[hybrid DFT (HSE06)] FrGe2F5 in I4/mmm, No. 139: lowest optical-branch frequency at the BZ center (negative for an imaginary mode) = -332.9 cm^-1
[DFT-PBEsol] L12 ZrPt3: lowest optical-branch frequency at the BZ center (negative for an imaginary mode) = 117.1 cm^-1
[PET-OMat-S (machine-learned potential)] ordered In0.8Ga0.2As in I-4, No. 82: lowest optical-branch frequency at the BZ center (negative for an imaginary mode) = 61.14 cm^-1, average lattice thermal conductivity at room temperature = 13.04 W m⁻¹ K⁻¹, lattice thermal conductivity κ⊥ (normal to c) at room temperature = 13.18 W m⁻¹ K⁻¹, lattice thermal conductivity κL along c at room temperature = 12.77 W m⁻¹ K⁻¹, average κL at room temperature (isotopically pure) = 13.06 W m⁻¹ K⁻¹
[DFT-PBEsol] ZnAlPSe in R3m, No. 160: lowest optical-branch frequency at the BZ center (negative for an imaginary mode) = 76.19 cm^-1
[DFT (r2SCAN)] RbSbTe2 in R3m, No. 160: lowest optical-branch frequency at the BZ center (negative for an imaginary mode) = 51.40 cm^-1, average lattice thermal conductivity at room temperature = 0.895 W m⁻¹ K⁻¹, lattice thermal conductivity κ⊥ (normal to c) at room temperature = 0.978 W m⁻¹ K⁻¹, lattice thermal conductivity κL along c at room temperature = 0.730 W m⁻¹ K⁻¹, average κL at room temperature (isotopically pure) = 0.897 W m⁻¹ K⁻¹
[rVV10] Hf3Se4Te2 in C2/m, No. 12: lowest optical-branch frequency at the BZ center (negative for an imaginary mode) = 48.06 cm^-1
[DFT (r2SCAN)] V3Fe in Pm-3n, No. 223: lowest optical-branch frequency at the BZ center (negative for an imaginary mode) = 186.8 cm^-1
[DFT-PBEsol] dilithium peroxide in P42/mnm, No. 136, at 12 GPa: lowest optical-branch frequency at the BZ center (negative for an imaginary mode) = -108.1 cm^-1, mean electronic dielectric constant ε∞ = 2.839, long-wavelength refractive index n∞ averaged over polarisation directions = 1.685, optical anisotropy Δn (ne − no) = -0.173